First-principles data

aqueous species Ge(C$_6$H$_4$NO$_2$)(OH)$_5$²⁻, octahedral, singlet, ligand bound by 1 carboxyl O; ligand, in any protonation state: picolinate by ωB97M-V/SMD//B3LYP-D4 with no outer waters → Wiberg bond order from Ge to the ligand's carboxyl O 0.24, lowest Wiberg bond order from Ge to hydroxide 0.58, highest Wiberg bond order from Ge to hydroxide 0.62